Simulation summary

We ran r2SCAN on an As dopant on an O site in low quartz (silica) (net spin 1 μB at charge 0 and 0 μB at charge -1) (remark: a lower state was found) and found that its configuration coordinate displacement ΔQ for the 0/-1 transition is 1.82 amu^½ Å and its max. atomic displacement, 0/-1 is 0.14 angstrom.
We ran r2SCAN on an O atom (bonded to 2 In, 1 Ga and 1 Zn; 3.85 Å from the defect) at an O vacancy (charge +2; the missing O was bonded to 2 In, 1 Ga and 1 Zn; nearest metals Ga at 2.1 Å, Zn at 2.4 Å, In at 2.4 Å, In at 2.6 Å and Ga at 3.2 Å) in amorphous In-Ga-Zn oxide (In:Ga:Zn = 2:1:2) (remark: not checked against measurements; a learned potential made the glass; without the cell's charged background, about 0.2 eV higher per unit of positive charge; with the core hole its sign may differ) and found that its initial-state O 1s core-level shift (CLS) from the mean O binding energy in the defect-free film is 0.51 eV and its O 1s BE shift (initial state only, same atom, defective minus pristine) is 0.01 eV.